## a 5-atom Co cluster on Si(111), with one CH3 on each top Si atom, unreacted with the surface
r2SCAN+rVV10 results
remark: this method missed its lab check; may include a change of the surface itself; an atom lies within the surface; the lowest form lies wholly beneath the top layer; the flat form isn't level
flat-lying to heaped or upright conversion energy: -0.01 eV

## 3-atom Sn cluster on the Pt(111) surface, unreacted with the surface
r2SCAN+rVV10 results
remark: this method missed its lab check; the program warned about an electronic state
flat-lying to heaped or upright conversion energy: 2.87 eV

## Zn_4 on O-terminated TiN(111), O filling every site of the next N layer, unreacted with the surface
r2SCAN+rVV10 results
remark: this method missed its lab check; a larger cell may hold a lower, longer shape; an idealized termination
flat-lying to heaped or upright conversion energy: 0.76 eV

## cluster of 6 tin atoms on a silanized, (101)-oriented α-cristobalite SiO2 substrate with 2.4 trimethylsilyloxy and 2.4 OH groups per square nanometre, unreacted with the surface
r2SCAN+rVV10 results
remark: this method missed its lab check; may include a change of the surface itself; the flat form isn't level
flat-lying to heaped or upright conversion energy: -1.59 eV

## clean RuAl(110) surface with an adsorbed Zn_5 cluster, unreacted with the surface
r2SCAN+rVV10 results
remark: this method missed its lab check; the slab's magnetism may be an artefact
flat-lying to heaped or upright conversion energy: 1.32 eV

## clean TiC(100) surface with an adsorbed Fe_5 cluster, unreacted with the surface
RPBE results
remark: the same calculation in r2SCAN+rVV10 missed its lab check; its magnetic state differs between methods
flat-lying to heaped or upright conversion energy: -0.59 eV

## supported Pd_5 cluster on bare β-phase Si3N4(0001), unreacted with the surface
r2SCAN+rVV10 results
remark: this method missed its lab check; the surface is metastable, as it has a lower form
flat-lying to heaped or upright conversion energy: 1.74 eV

## Sn_3/θ-TaN(0001):NH (1 ML, on the next N sites), unreacted with the surface
r2SCAN+rVV10 results
remark: this method missed its lab check; the program warned about an electronic state; the slab's magnetism may be an artefact; an idealized termination
flat-lying to heaped or upright conversion energy: 0.24 eV

## supported 6-atom Co cluster on hydroxylated m-HfO2(-111) bearing 2.3 terminal and 2.3 bridging OH groups per square nanometre, unreacted with the surface
r2SCAN+rVV10 results
remark: this method missed its lab check; rests on an intact structure that is metastable against reacting with the surface
flat-lying to heaped or upright conversion energy: -0.43 eV

## a 4-atom Sb cluster on Al(111), unreacted with the surface
RPBE results
remark: the same calculation in r2SCAN+rVV10 missed its lab check
flat-lying to heaped or upright conversion energy: 0.57 eV

## Al_6 cluster on 1L-MoTe2, unreacted with the surface
rev-vdW-DF2 results
remark: the same calculation in r2SCAN+rVV10 missed its lab check
flat-lying to heaped or upright conversion energy: -0.61 eV

## a 4-atom Sb cluster on bare Ge(100), with buckled dimers (p(2×2)), unreacted with the surface
HSE06+D3(BJ)//r2SCAN+rVV10 results
remark: the same calculation in r2SCAN+rVV10 missed its lab check
flat-lying to heaped or upright conversion energy: 0.42 eV

## 2-atom indium cluster supported on the bare (10-10) surface of wurtzite ZnO, unreacted with the surface
rev-vdW-DF2 results
remark: the same calculation in r2SCAN+rVV10 missed its lab check; the heaped form may be barely stable, or a saddle
flat-lying to heaped or upright conversion energy: 1.06 eV

## clean RuO2(110) surface with an adsorbed Al_3 cluster, unreacted with the surface
DFT (PBEsol) results
remark: the same calculation in r2SCAN+rVV10 missed its lab check; rests on an intact structure that is metastable against reacting with the surface; the slab's magnetism may be an artefact
flat-lying to heaped or upright conversion energy: 1.65 eV

## Re_4 cluster on 1L-WS2, unreacted with the surface
DFT (PBEsol) results
remark: the same calculation in r2SCAN+rVV10 missed its lab check; rests on an intact structure that is metastable against reacting with the surface
flat-lying to heaped or upright conversion energy: -1.76 eV

## a 3-atom Zn cluster on bare NiAl(110), unreacted with the surface
r2SCAN+rVV10 results
remark: this method missed its lab check
flat-lying to heaped or upright conversion energy: 0.40 eV